{"formula": "CuTaO3", "sg": "C2/m", "xc": "PBEsol", "shear modulus [GPa]": 28, "Young's modulus [GPa]": 71}
{"formula": "Y3ZrTiPt3", "sg": "P-31m", "xc": "r²SCAN", "shear modulus [GPa]": 23, "Young's modulus [GPa]": 65}